Crystal	System	Functional	Remark	Lower bound on the orders of magnitude by which uptake is faster on Mo(110) than on Si3N4 at 550 °C	Orders of magnitude by which uptake on Mo(110) is faster than on Si3N4 at 550 °C, upper limit
bare Mo(110) versus amorphous Si3N4 with 4.3 NH2 and 4.3 NH per nm²	initial uptake of MoCl5 after the inhibitor 2,2,6,6-tetramethyl-3,5-heptanedione (enol) (100 Pa; a layer with a one-molecule gap in each cell wherever it stays), precursor at 10 Pa	transition-state theory on rev-vdW-DF2//r2SCAN+rVV10 (no better than guessing on published processes)	this method missed its lab check on sticking probabilities; first steps on ideal surfaces, not a film's selectivity; one patch of a glass that a learned potential made; the limits are for a further step that takes 1 s or no time; the slab has a lower form; this approach missed its lab check on selectivity; uptake on Mo(110) may be too high; uptake on Si3N4 may be too high	0.4	1.4